DFT results

| Formula | Case | Functional | Remark | Result |
|---|---|---|---|---|
| slab model of the orthorhombic Pca21 ZrO2 (111) surface (free-standing, 8 cation layers) | polar c axis, 4 O replaced with F (2 F per O) on each face of a 46 Å² surface cell | r2SCAN+rVV10 | not checked against measurements; includes the effect of the field from its faces' net charge | slab excess energy over the bulk crystal and isolated HF and H2O at 0 K, divided by the combined area of both faces -0.876 J/m²; excess energy over the bulk monoclinic (P21/c) polymorph and free HF and H2O molecules at 0 K -121.7 meV per cation; reaction energy ΔE_r of the pristine film with HF, releasing H2O, per O replaced by 2 F (negative if favourable) -1.826 eV |
| slab model of the orthorhombic Pca21 HfO2 (101) surface (free-standing, 6 cation layers) | uncapped clean surfaces, c-axis polar | HSE06 on r2SCAN+rVV10 geometries | not checked against measurements; includes the effect of the field from its faces' net charge; it may have no barrier to the lower form; only metastable | slab energy in excess of the bulk crystal divided by the total area of both surfaces 1.926 J/m²; energy difference E − E_m (m: bulk monoclinic P21/c phase) 801.5 meV per cation |
| slab model of the orthorhombic Pca21 Hf0.5Zr0.5O2 (011) surface (free-standing, 8 cation layers) | polar axis c, Hf and Zr in alternate planes, with 1 × (3 O replaced by 2 N) on each face per 37 Å² cell | one-shot HSE06 on r2SCAN+rVV10 orbitals and geometries | not checked against measurements; includes the effect of the field from its faces' net charge | slab excess energy over the bulk crystal and isolated NH3 and H2O at 0 K, divided by the combined area of both faces 3.196 J/m²; excess energy over the bulk monoclinic (P21/c) polymorph and free NH3 and H2O molecules at 0 K 1000.8 meV per cation |